Ti6GaC (R-3); PBEsol; energy of formation: -0.37 eV per atom
Sc2AgAsSe2 (No. 119); PBEsol; energy of formation: -0.89 eV per atom
KNa2Au3Sb2 (R-3m); PBEsol+D3; energy of formation: -0.31 eV per atom
PbSn6Si3 (No. 160); r2SCAN; energy of formation: 0.22 eV per atom
Y3Ca (No. 187); PBEsol; energy of formation: 0.05 eV per atom
Tl2YLaTe4 (No. 10); BEEF-vdW; energy of formation: -1.13 eV per atom
ZrTaSi4 (No. 8); r2SCAN; energy of formation: -0.02 eV per atom
Al6Ni2FeMn3 (No. 65); RPA@PBEsol (remark: doubtful: it includes the strain energy of another functional's geometry); energy of formation: -0.37 eV per atom